DFT results

gaseous VO(OH)2⁻, triplet, anion of: dihydroxooxovanadium by ωB97X-D3(BJ) -> Hirshfeld partial charge on vanadium 0.25 e, Hirshfeld atomic charge of the terminal O on the V centre -0.54 e, q_Hirshfeld per OH ligand -0.36 e, Hirshfeld ρs(V) 1.98, spin population (Hirshfeld) of the terminal oxygen attached to the central vanadium -0.07, ρ_spin per OH ligand (Hirshfeld) 0.05
gaseous VS2⁺, triplet, rearranged, cation of: vanadium disulfide by ωB97X-D3(BJ) -> Hirshfeld partial charge on vanadium 0.77 e, Hirshfeld net atomic charge on each sulfur 0.11 e, Hirshfeld ρs(V) 2.91, Hirshfeld atomic spin population of each S -0.46
gaseous VOCl3⁺, doublet, cation of: trichlorooxovanadium by ωB97X-D3(BJ) -> Hirshfeld partial charge on vanadium 0.60 e, Hirshfeld partial charge on oxygen -0.12 e, minimum Hirshfeld charge on a single Cl atom 0.10 e, most positive stockholder (Hirshfeld) charge of any Cl atom 0.21 e, Hirshfeld ρs(V) -0.06, Hirshfeld ρs(O) 0.01
gaseous V(OiPr)2, name: diisopropoxovanadium by ωB97X-D3(BJ) -> Hirshfeld partial charge on vanadium 0.39 e, Hirshfeld charge on each isopropoxo ligand -0.20 e, Hirshfeld ρs(V) 2.99, Hirshfeld spin population on each isopropoxo ligand 0.01
gaseous VH⁺, quartet, cation of: vanadium monohydride by ωB97X-D3(BJ) -> Hirshfeld partial charge on vanadium 1.09 e, Hirshfeld partial charge on hydrogen -0.09 e, Hirshfeld ρs(V) 3.02, Hirshfeld ρs(H) -0.02
gaseous V(SH)2⁺, triplet, cation of: bis(sulfanyl)vanadium by ωB97X-D3(BJ) -> Hirshfeld partial charge on vanadium 0.80 e, Hirshfeld charge on each SH ligand 0.10 e, Hirshfeld ρs(V) 2.17, Hirshfeld spin population on each sulfanyl ligand -0.09
gaseous V(SH)2⁻, quintet, anion of: bis(sulfanyl)vanadium by ωB97X-D3(BJ) -> Hirshfeld partial charge on vanadium -0.12 e, Hirshfeld charge on each SH ligand -0.44 e, Hirshfeld ρs(V) 3.81, Hirshfeld spin population on each sulfanyl ligand 0.10
gaseous V(NEtMe), name: (ethylmethylamido)vanadium by ωB97X-D3(BJ) -> Hirshfeld partial charge on vanadium 0.15 e, sum of Hirshfeld atomic charges over the ethylmethylamido ligand -0.15 e, Hirshfeld ρs(V) 3.93, Hirshfeld fragment spin of the N-ethyl-N-methylamido moiety 0.07